Calculated properties

crystal	case	functional	remark	potential energy (relative to the slab at rest and the projectile far away) [eV]
bare Si(100), with buckled dimers (p(2×2))	one impact of a neutral 25 eV Ne atom, incident along the normal, aimed at a point 0.1 Å from the highest Si atom, on a line that passes 0.10 Å from Si at the top and 1.82 Å from Si 1.4 Å below the top, slab at 0 K, at the moment of the greatest force on the projectile	r2SCAN+rVV10 on r2SCAN geometries	not checked against measurements; one trajectory, not a mean	13.90